{"formula": "tetragonal N₃Nb₄", "sg": "I4/mmm", "case": "point defect Re_Nb, most stable of the symmetry-inequivalent sites", "xc": "optB86b-vdW on r2SCAN geometries", "remark": "not checked against measurements", "solution energy of Re relative to bulk Re and bulk Nb [eV]": 2.08}